monoclinic GeSi3O8 (space group #5), neutral germanium on the silicon site (Ge(Si)) (site 1 of 2), pure-element reservoirs, 24-atom supercell by MACE-MPA-0 (machine-learned potential) -> formation enthalpy 3.60 eV
cubic Na3SbO3 (space group #217), neutral sodium monovacancy (V(Na)), pure-element reservoirs, 28-atom supercell by PBEsol -> formation enthalpy 3.23 eV
hexagonal WMoS4 (space group #187), neutral tungsten monovacancy (V(W)), 24-atom supercell at +2% equibiaxial strain parallel to (0001), pure elements as reservoirs by LDA (remark: doubtful: it includes the strain energy of another functional's geometry) -> formation enthalpy 6.54 eV
zincblende AlP, neutral aluminum monovacancy (V(Al)), in the phosphorus-rich limit, using a cell of 32 atoms by MACE-MPA-0 (machine-learned potential) -> formation enthalpy 2.17 eV
α-MoTe2, neutral tellurium monovacancy (V(Te)), in the molybdenum-rich limit, using a cell of 24 atoms by rev-vdW-DF2 -> formation enthalpy 2.49 eV
monoclinic GaAlSb2 (space group #8), neutral interstitial antimony (Sb(i)), pure-element reservoirs, 36-atom supercell by LDA (remark: doubtful) -> formation enthalpy 2.45 eV
orthorhombic CdP2, neutral cadmium monovacancy (V(Cd)), in the phosphorus-rich limit, using a cell of 24 atoms by PBEsol -> formation enthalpy 2.37 eV
GeIn2Te4, neutral germanium on the indium site (Ge(In)) in a sheet, pure-element reservoirs, 28-atom supercell by r2SCAN -> formation enthalpy 0.92 eV
orthorhombic InGaAl2N4 (space group #17), neutral aluminum monovacancy (V(Al)) (site 2 of 2), pure-element reservoirs, 32-atom supercell by PBE -> formation enthalpy 8.83 eV
monoclinic Ti3GeO8 (space group #6), neutral oxygen monovacancy (V(O)) (site 4 of 8), pure-element reservoirs, 24-atom supercell by PBE (remark: doubtful: it includes the strain energy of another functional's geometry) -> formation enthalpy 3.16 eV
monoclinic SnGe2Si7 (space group #8), neutral fluorine at an interstitial site (F(i)), pure-element reservoirs, 30-atom supercell by PBE -> formation enthalpy -1.79 eV
trigonal In3P2As (space group #164), neutral indium monovacancy (V(In)) (next to 3 As and 3 P), pure-element reservoirs, 24-atom supercell by PET-MAD-S 1.6 (machine-learned potential) -> formation enthalpy 2.49 eV
orthorhombic ZnGa2S2Se2 (space group #35), neutral gallium monovacancy (V(Ga)), pure-element reservoirs, 28-atom supercell by MACE-MPA-0 (machine-learned potential) -> formation enthalpy 3.55 eV
Pu2C3-type La2C3, neutral carbon monovacancy (V(C)), in the lanthanum-rich limit, using a cell of 40 atoms by PBEsol (remark: doubtful: it includes the strain energy of another functional's geometry) -> formation enthalpy 0.43 eV
Mg2ZrTiS6 (space group R3), neutral Mg vacancy (site 2 of 2), 40-atom cell, from the pure elements by PBE -> formation enthalpy 4.73 eV
monoclinic W6Mo (space group #12), neutral tungsten monovacancy (V(W)) (next to 2 Mo and 6 W), in the tungsten-rich limit, using a cell of 28 atoms by PBEsol -> formation enthalpy 3.48 eV
tetragonal Ge5SiN8 (space group #82), neutral germanium monovacancy (V(Ge)) (site 1 of 2), pure-element reservoirs, 28-atom supercell by PET-OMat-S (machine-learned potential) -> formation enthalpy 7.65 eV
GaP (space group R-3m), neutral O interstitial, 28-atom cell, Ga-rich by LDA -> formation enthalpy -1.95 eV
trigonal WVS3Se (space group #156), neutral sulfur monovacancy (v(S)) (site 3 of 3), pure-element reservoirs, 24-atom supercell by LDA (remark: doubtful: it includes the strain energy of another functional's geometry) -> formation enthalpy 1.89 eV
trigonal W4SSe7 (space group #156), neutral sulfur on the selenium site (S(Se)) (site 6 of 7), pure-element reservoirs, 36-atom supercell by SCAN (remark: doubtful: it includes the strain energy of another functional's geometry) -> formation enthalpy -0.57 eV
wurtzite MgO, neutral interstitial magnesium (Mg(i)), in the oxygen-rich limit, using a cell of 36 atoms by MACE-MPA-0 (machine-learned potential) -> formation enthalpy 8.67 eV
monoclinic Sn3Ge6Si (space group #8), neutral tin monovacancy (V(Sn)) (site 3 of 3), pure-element reservoirs, 30-atom supercell by PET-MAD-S 1.6 (machine-learned potential) -> formation enthalpy 2.43 eV
trigonal TaWS4 (space group #164), neutral sulfur on the tungsten site (S(W)), pure-element reservoirs, 36-atom supercell by PET-MAD-S 1.6 (machine-learned potential) (remark: doubtful: it includes the strain energy of another functional's geometry) -> formation enthalpy 6.20 eV
trigonal WMo3SeTe7 (space group #156), neutral molybdenum monovacancy (V(Mo)) (site 1 of 3), pure-element reservoirs, 36-atom supercell by r2SCAN (remark: doubtful: it includes the strain energy of another functional's geometry) -> formation enthalpy 3.82 eV
rhombohedral ScZnInO4 (space group #160), neutral interstitial zinc (Zn(i)), pure-element reservoirs, 28-atom supercell by PET-OMat-S (machine-learned potential) -> formation enthalpy 3.04 eV
hexagonal MoSeTe (space group #187), neutral fluorine at an interstitial site (F(i)), pure-element reservoirs, 24-atom supercell by LDA (remark: doubtful: it includes the strain energy of another functional's geometry) -> formation enthalpy -0.92 eV
monoclinic ZrTiO4 (space group #11), neutral oxygen monovacancy (V(O)) (site 3 of 4), pure-element reservoirs, 24-atom supercell by PBEsol -> formation enthalpy 5.38 eV
trigonal Ge3C2S2 (space group #143), neutral sulfur monovacancy (V(S)) (3-fold site), pure-element reservoirs, 28-atom supercell by r2SCAN+D3(BJ) (remark: doubtful: it includes the strain energy of another functional's geometry) -> formation enthalpy 1.08 eV
tetragonal AlGa2P3 (space group #119), neutral phosphorus monovacancy (V(P)) (next to 2 Al and 2 Ga), pure-element reservoirs, 30-atom supercell by PBEsol -> formation enthalpy 3.78 eV
trigonal WTaS3Se (space group #156), neutral sulfur monovacancy (V(S)) (site 2 of 6), pure-element reservoirs, 36-atom supercell by r2SCAN+D3(BJ) -> formation enthalpy 3.99 eV
orthorhombic GeSiO4 (space group #65), neutral interstitial oxygen (O(i)), +2% biaxial strain in the (001) plane ({001} in the parent tetragonal cell), 24-atom supercell, referenced to the pure elements by PBEsol -> formation enthalpy 3.56 eV
inverse Heusler Mn2CoSi, neutral manganese monovacancy (V(Mn)) (next to 4 Mn and 4 Si), pure-element reservoirs, 32-atom supercell by LAK (remark: doubtful: it includes the strain energy of another functional's geometry) -> formation enthalpy -1.92 eV